When LuTaS4 [C2/c] (uniaxial strain ∥ [001]: +1.5%) is calculated with r²SCAN (remark: without LO-TO splitting), the highest zone-center phonon is 436 cm⁻¹. When SrAg2GaGe [Imm2] is calculated with PET-MAD-S 1.6 (machine-learned potential) (remark: without LO-TO splitting), the highest zone-center phonon is 197 cm⁻¹. We ran HSE on rutile germanium dioxide [P42/mnm] ([001], [100] shear strain component = +5.4%) (remark: without LO-TO splitting) and found that its highest zone-center phonon is 869 cm⁻¹. As measured, unstrained GeO2 (rutile, P42/mnm) has a highest zone-centre phonon of 870 cm⁻¹ (single crystal, B2g, Raman). We ran rVV10 on TiPt2Se4Te2 [P-3m1] (uniaxial [11-20] strain of +2%, laterally clamped) (remark: without LO-TO splitting) and found that its highest zone-center phonon is 240 cm⁻¹.